Computed values

monoclinic GaAl3In6P10 in Pm, (100) plane strained biaxially by -4.5%, remaining dimensions unchanged | GGA-PBEsol | electron effective mass: 0.37 m_e
monoclinic C5H5NO3S in P21/c, at p = 3 GPa | rVV10 | electron effective mass: 1.83 m_e